{"compound": "InGaZnO4 (amorphous, quench rate = 270 K/ps)", "system": "O atom (bonded to 2 Ga and 1 Zn at 1.84 to 2.02 Å), defect-free quenched configuration #5", "method": "LAK on r2SCAN geometries", "remark": "such values missed their lab check; a learned potential made the glass", "¹⁷O quadrupole coupling C_Q (eQV_zz/h) [MHz]": 2.83}
{"compound": "a-InGaZnO (In:Ga:Zn = 1:1:2)", "system": "O atom (bonded to 1 Ga and 2 Zn; to 1 In, 1 Ga and 2 Zn without the defect; 2.88 Å from the defect) at an O vacancy holding one H (charge -1; as H on metal; the missing O was bonded to 2 In and 2 Zn; nearest metals In at 1.7 Å, Zn at 1.9 Å, Zn at 2.0 Å, Zn at 2.6 Å and Zn at 3.3 Å)", "method": "HSE06 on r2SCAN geometries", "remark": "such values missed their lab check; a learned potential made the glass; it may ionize in a larger cell; metals trap two of the electrons, and in HSE06 such forms are almost never as stable as charge +1; includes a lasting rearrangement of the glass", "¹⁷O quadrupole coupling C_Q (eQV_zz/h) [MHz]": -3.87}
{"compound": "a-InGaZnO (In:Ga:Zn = 3:1:2)", "system": "O atom (bonded to 1 In, 1 Ga and 1 Zn at 1.81 to 2.17 Å) (the higher in coupling of 2 such), defect-free quenched configuration #7", "method": "r2SCAN meta-GGA", "remark": "such values missed their lab check; a learned potential made the glass", "¹⁷O quadrupole coupling C_Q (eQV_zz/h) [MHz]": 5.21, "EFG asymmetry parameter η": 0.40}
{"compound": "amorphous In-Ga-Zn oxide (In:Ga:Zn = 2:1:1)", "system": "O atom (bonded to 1 In, 1 Ga and 1 Zn; 3.12 Å from the defect) at an O vacancy (charge +2; the missing O was bonded to 1 In and 2 Ga; nearest metals In at 2.1 Å, Ga at 2.6 Å, Ga at 2.7 Å, Zn at 3.2 Å and In at 3.3 Å)", "method": "HSE06 on r2SCAN geometries", "remark": "such values missed their lab check; a learned potential made the glass", "¹⁷O quadrupole coupling C_Q (eQV_zz/h) [MHz]": 6.03}
{"compound": "amorphous In-Ga-Zn oxide (In:Ga:Zn = 1:3:2)", "system": "O atom (bonded to 1 In and 3 Zn; 3.47 Å from the defect) at interstitial H (charge -1; as a hydroxyl; nearest metals Ga at 2.4 Å, Zn at 2.5 Å, In at 3.1 Å, Ga at 3.4 Å and Zn at 3.7 Å)", "method": "HSE06 on r2SCAN geometries", "remark": "such values missed their lab check; a learned potential made the glass; it may ionize in a larger cell; metals trap two of the electrons, and in HSE06 such forms are almost never as stable as charge +1", "¹⁷O quadrupole coupling C_Q (eQV_zz/h) [MHz]": -3.00}
{"compound": "amorphous In-Zn oxide (In:Zn = 2:1)", "system": "O atom (bonded to 3 In and 1 Zn; 3.76 Å from the defect) at an O vacancy (charge +2; the missing O was bonded to 3 In and 1 Zn; nearest metals In at 2.1 Å, In at 2.2 Å, Zn at 2.3 Å, In at 2.7 Å and Zn at 3.2 Å)", "method": "r2SCAN meta-GGA", "remark": "such values missed their lab check; a learned potential made the glass; includes a lasting rearrangement of the glass; the sign means little, as η is near 1", "¹⁷O quadrupole coupling C_Q (eQV_zz/h) [MHz]": 2.03, "EFG asymmetry parameter η": 0.92}